Computed values

Q: What does HSE06 hybrid DFT give for interstitial O in hexagonal La2O3 in P-3m1 (charge +1, spin 1/2, about Ci symmetry, nucleus: La with 7 O at 2.28 to 2.73 Å, 2.55 Å from the atom with the most spin, mean of 2 alike) (remark: this charge is never the stable one; the isotropic part lacks core polarization)?
A: The smallest-magnitude principal value of the ¹³⁹La hyperfine tensor is -3.54 MHz, the middle eigenvalue of the ¹³⁹La hyperfine interaction tensor (ordered by absolute value) is -3.69 MHz and the largest-magnitude principal value of the ¹³⁹La hyperfine tensor is 58.4 MHz.